DFT results

r²SCAN run on Nb3GaC [Cmcm], dilute Se solute (remark: it replaces Ga) finished: heat of solution ΔH_sol at the solubility limit = 0.50 eV, change in volume on solute incorporation = -1.0 Å³ per solute atom
r²SCAN run on SrPdIn4 [Cmcm], dilute Pt solute (remark: it replaces Pd) finished: heat of solution ΔH_sol at the solubility limit = 0.01 eV, change in volume on solute incorporation = -0.5 Å³ per solute atom
r²SCAN run on ε-tetramanganese nitride, dilute solid solution of cobalt (remark: it replaces Mn) finished: heat of solution ΔH_sol at the solubility limit = 0.16 eV, change in volume on solute incorporation = -3.1 Å³ per solute atom, impurity magnetic moment = 1.9 μ_B
r²SCAN run on ScPtZn intermetallic [Cmcm, orthorhombic], dilute solid solution of aluminum (remark: it replaces Zn) finished: heat of solution ΔH_sol at the solubility limit = 0.20 eV, change in volume on solute incorporation = 0.9 Å³ per solute atom
r²SCAN run on beta1-AlCu3 [Fm-3m, cubic], dilute solid solution of tin (remark: it replaces Al) finished: heat of solution ΔH_sol at the solubility limit = 0.58 eV, change in volume on solute incorporation = 7.9 Å³ per solute atom
r²SCAN run on LaFe9Si4 (lanthanum iron silicide) [I4/mcm, tetragonal], dilute solid solution of arsenic (remark: it replaces Si) finished: heat of solution ΔH_sol at the solubility limit = 2.01 eV, change in volume on solute incorporation = 4.7 Å³ per solute atom
r²SCAN run on Ni2HfSb [P63/mmc], dilute Sr solute (remark: it replaces Hf) finished: heat of solution ΔH_sol at the solubility limit = 1.89 eV, change in volume on solute incorporation = 12.4 Å³ per solute atom
r²SCAN run on ε-Cu3Sn [Pmmn, orthorhombic], dilute solid solution of molybdenum (remark: it replaces Cu) finished: heat of solution ΔH_sol at the solubility limit = 1.53 eV, change in volume on solute incorporation = 5.6 Å³ per solute atom
r²SCAN run on hexagonal MnPtGa [P63/mmc], dilute Sn solute (remark: it replaces Ga) finished: heat of solution ΔH_sol at the solubility limit = 0.45 eV, change in volume on solute incorporation = 8.1 Å³ per solute atom
r²SCAN run on NiPt3 intermetallic [P4/mmm, tetragonal], dilute solid solution of silicon (remark: it replaces Ni) finished: heat of solution ΔH_sol at the solubility limit = 0.44 eV, change in volume on solute incorporation = 0.2 Å³ per solute atom
r2SCAN+rVV10 run on BaAs3 [C2/m], dilute Cr solute (remark: it replaces As) finished: heat of solution ΔH_sol at the solubility limit = 1.67 eV, change in volume on solute incorporation = 2.6 Å³ per solute atom, impurity magnetic moment = 3.4 μ_B
r²SCAN run on HfMn6Ge6 [P6/mmm], dilute Ga solute (remark: it replaces Ge) finished: heat of solution ΔH_sol at the solubility limit = 0.02 eV, change in volume on solute incorporation = 0.5 Å³ per solute atom, impurity magnetic moment = 0.1 μ_B